Computed values

Within r²SCAN, Ca11C2N10 (P42/mnm) is found to have a highest phonon frequency ω_max of 2090 1/cm, a first moment of the normalized phonon density of states of 361 1/cm, a Debye characteristic temperature from the first moment of the phonon spectrum of 692 K, a largest phonon band gap of 733 1/cm, a zero-point energy correction of 67.1 meV atom⁻¹ and a specific heat capacity at constant volume cV (T = 298 K) of 0.755 J/g·K.

Within r²SCAN + spin-orbit coupling, free holes in Li4P2S6 (lithium hexathiohypodiphosphate) (P-3m1) is found to have a thermoelectric power (TEP) at 300 K with doping of 1e+18 per cubic centimetre of 532 uV/K, a thermoelectric power (TEP) at 300 K with doping of 1e+19 per cubic centimetre of 336 uV/K, a thermoelectric power (TEP) at 300 K with doping of 1e+20 per cubic centimetre of 155 uV/K and a thermoelectric power (TEP) at 300 K with doping of 1e+21 per cubic centimetre of 43 uV/K.

Within r²SCAN+U+rVV10, TlMnCl3 (thallium manganese trichloride) (Pnma) is found to have an rms displacement of Cl along the a axis at 298 K of 0.140 angstrom, a Cl rms displacement from equilibrium along b, ⟨u_b²⟩^(1/2), at 298 K of 0.127 angstrom and a root-mean-square displacement of chlorine along the c axis at 298 K of 0.134 angstrom.

BaCa2Bi2 (P-3m1) was studied in r²SCAN and r²SCAN+rVV10, where its static εr equals 13.2.

Within r²SCAN, Cr2ScAgO8 (I-4m2) (remark: signs depend on the cell's orientation) is found to have an electrooptic constant r13 of 15.7 pm/V and an electrooptic constant r51 of 9.43 pm/V.

Within r²SCAN+U, CrBO3 (chromium orthoborate) (R-3c) (at 300 K) is found to have a third-order force as a percentage of the second-order force for classical thermal displacements of 12, a four-phonon scattering as a percentage of all scattering of heat-carrying phonons of 3 and a percentage of κ_lat carried by phonon coherences of 1.

Within r²SCAN, Co2B (dicobalt boride) (I4/mcm) (at 600 K) is found to have a heat-carrier mean free path (median) of 16 nm, a median speed of heat-carrying phonons of 3.7 km/s and a median phonon lifetime (heat-carrying modes) of 3.6 ps.

Within r²SCAN, AlY (Cmcm) is found to have a pressure coefficient dω/dp of the highest optical phonon of 6.7 cm-1/GPa, a Grüneisen parameter γi of the highest-wavenumber mode of 1.25, a minimum Grüneisen coefficient of vibrational modes with wavenumbers of at least 50 cm-1 of 1.04 and a K0 of 63 GPa.

cubic perovskite strontium manganese trioxide was studied in r²SCAN+U and HSE06, where its highest polar LO phonon frequency equals 795 1/cm.

Within r²SCAN, BeP2 (beryllium diphosphide) (C2/c) is found to have a rate of change of band-gap energy with temperature at 300 K of -0.24 meV/K, a zero-point renormalization of the band gap of -90 meV, a band-gap renormalisation ΔEg at T = 300 K of -127 meV, a change in band gap from 0 to 300 K of -37 meV and a mean optical dielectric constant of 9.10.

Gd3BiO7 (P-1) (at 600 K) was studied in r²SCAN, where its frequency at which the normalised accumulated lattice thermal conductivity reaches 50% equals 44 1/cm and its frequency at which the normalised accumulated lattice thermal conductivity reaches 90% equals 196 1/cm.

Ag2Ba2TeSeF2 (P4mm) was studied in r²SCAN, where its silver phonon band centre equals 63 1/cm, its barium phonon band centre equals 95 1/cm, its tellurium phonon band centre equals 100 1/cm, its selenium phonon band centre equals 116 1/cm and its fluorine phonon band centre equals 217 1/cm.

Ac3CsF10 (Fm-3m) was studied in r²SCAN, where its per-axis rms displacement of Cs atoms from equilibrium at 0 K equals 0.052 angstrom, its per-axis rms displacement of Ac atoms from equilibrium at 0 K equals 0.031 angstrom and its per-axis rms displacement of F atoms from equilibrium at 0 K equals 0.073 angstrom.

L10 PdZn (P4/mmm) was studied in r²SCAN, where its per-axis rms displacement of Pd atoms from equilibrium at 298 K equals 0.082 angstrom and its per-axis rms displacement of Zn atoms from equilibrium at 298 K equals 0.086 angstrom.

Within r²SCAN+rVV10, GaCd2AgTe4 (I-42m) (at 300 K) is found to have a lattice thermal conductivity (kL) of 2.0 W/m·K, an isotopically pure lattice thermal conductivity of 2.1 W/m·K, a lattice thermal conductivity κL for 100 nm grains of 1.1 W/m·K, a lattice heat diffusivity of 1.6 mm²/s, a volumetric specific heat at constant volume of 1.24 MJ/(m³ K) and an anharmonic linewidth/frequency (heat-capacity-weighted, %) of 3.0.

AgSi2BO6 (C2/c) (at 300 K) was studied in r²SCAN, where its median speed of the phonons responsible for heat conduction along the easiest heat-flow direction equals 3.7 km/s and its median τph (heat carriers, highest-κ direction) equals 1.2 ps.

Cu2CdGeSe4 (copper cadmium germanium selenide) (Pmn21) was studied in r²SCAN, where its mean Cu on-site force constant equals 62 N/m, its mean Cd on-site force constant equals 81 N/m, its mean Ge on-site force constant equals 189 N/m and its mean Se on-site force constant equals 130 N/m.

Within r²SCAN+rVV10 and r²SCAN, MgCaBaSbP (Cmc21) is found to have a wavenumber of the most intense infrared band of 300 1/cm, a band strength A of the most intense IR absorption of 413 km/mol, an IR intensity summed over all modes of 2071 km/mol and a highest polar LO phonon frequency of 332 1/cm.

Cs2Li2GeO4 (P-1) was studied in r²SCAN, where its vibrational contribution to the free energy at 50 K equals 58 meV atom⁻¹, its vibrational contribution to the free energy at 100 K equals 54 meV atom⁻¹, its vibrational contribution to the free energy at 200 K equals 40 meV atom⁻¹, its vibrational contribution to the free energy at 298 K equals 17 meV atom⁻¹, its vibrational contribution to the free energy at 600 K equals -90 meV atom⁻¹ and its vibrational contribution to the free energy at 1000 K equals -288 meV atom⁻¹.

SnP2O6F2 (P-3) was studied in r²SCAN+rVV10, where its percentage lattice strain Δa/a at 1% volume dilatation equals 0.18 and its percent expansion of the c axis for 1% volume expansion equals 0.63.

Cu2AlBSe4 (I-4) was studied in r²SCAN, where its pressure coefficient dω/dp of the highest optical phonon equals 8.6 cm-1/GPa, its Grüneisen parameter γi of the highest-wavenumber mode equals 1.32, its minimum Grüneisen coefficient of vibrational modes with wavenumbers of at least 50 cm-1 equals -0.4 and its K0 equals 83 GPa.

Zn2SeO3F2 (Pnma) was studied in r²SCAN, where its static εr equals 9.1.

AgTaO7Se2 (Cmcm) was studied in r²SCAN+rVV10, where its enthalpy of formation equals -1.50 eV per atom.

Within r²SCAN + spin-orbit coupling, holes in Ca4MgS5 (Immm) is found to have a (S²σ/τ)_max at T = 300 K of 8.9 ×10¹⁰ W/(m K² s), a (S²σ/τ)_max at T = 600 K of 25 ×10¹⁰ W/(m K² s) and a (S²σ/τ)_max at T = 900 K of 40 ×10¹⁰ W/(m K² s).

Within r²SCAN, ordered Ga0.75Al0.25N (Pm) is found to have a percentage lattice strain Δa/a at 1% volume dilatation of 0.33, a per cent change in b-axis length for a unit-cell volume change of 1 per cent of 0.34 and a percent expansion of the c axis for 1% volume expansion of 0.33.

Within r²SCAN, Ba2RhTaO6 (P63/mmc) (at 600 K) is found to have a heat-carrier mean free path (median) of 17 nm, a median speed of heat-carrying phonons of 2.8 km/s and a median phonon lifetime (heat-carrying modes) of 5.6 ps.

2H-WS2 (P63/mmc) was studied in r²SCAN, where its Fröhlich effective mass for holes equals 0.67 m0 and its Fröhlich-model mass m* of conduction electrons equals 0.55 m0.

Within r²SCAN+U, V2O3 (C2/c) is found to have a percentage lattice strain Δa/a at 1% volume dilatation of 0.27, a per cent change in b-axis length for a unit-cell volume change of 1 per cent of 0.42 and a percent expansion of the c axis for 1% volume expansion of 0.27.

N-type conduction in Y3SbO7 (Cmcm) was studied in r²SCAN + spin-orbit coupling, where its thermoelectric power (TEP) at 600 K with doping of 1e+18 per cubic centimetre equals -515 uV/K, its thermoelectric power (TEP) at 600 K with doping of 1e+19 per cubic centimetre equals -319 uV/K, its thermoelectric power (TEP) at 600 K with doping of 1e+20 per cubic centimetre equals -142 uV/K and its thermoelectric power (TEP) at 600 K with doping of 1e+21 per cubic centimetre equals -40 uV/K.

Within r²SCAN, In2ZnGeN4 (I-42m) is found to have a mean Zn on-site force constant of 126 N/m, a mean In on-site force constant of 259 N/m, a mean Ge on-site force constant of 401 N/m and a mean N on-site force constant of 262 N/m.

Free holes in ZnBiAgO4 (Imma) was studied in HSE06 + spin-orbit coupling, where its thermoelectric power (TEP) at 300 K with doping of 1e+18 per cubic centimetre equals 722 uV/K, its thermoelectric power (TEP) at 300 K with doping of 1e+19 per cubic centimetre equals 566 uV/K, its thermoelectric power (TEP) at 300 K with doping of 1e+20 per cubic centimetre equals 369 uV/K and its thermoelectric power (TEP) at 300 K with doping of 1e+21 per cubic centimetre equals 176 uV/K.

Free holes in PtCaSi3 (I4mm) was studied in r²SCAN + spin-orbit coupling (remark: The undoped crystal's own electrons and holes change the coefficient by 10 μV/K or more up to 10²¹ per cm³ at 300 K, up to 10²¹ at 600 K and up to 10²¹ at 900 K, and the second set's often at heavier doping and lower temperature too. Those values, of which some even have their sign reversed, hang on the overlap, and on giving electrons and holes the same relaxation time), where its thermoelectric power (TEP) at 900 K with doping of 1e+18 per cubic centimetre equals -4 uV/K, its thermoelectric power (TEP) at 900 K with doping of 1e+19 per cubic centimetre equals -4 uV/K, its thermoelectric power (TEP) at 900 K with doping of 1e+20 per cubic centimetre equals -4 uV/K and its thermoelectric power (TEP) at 900 K with doping of 1e+21 per cubic centimetre equals -3 uV/K.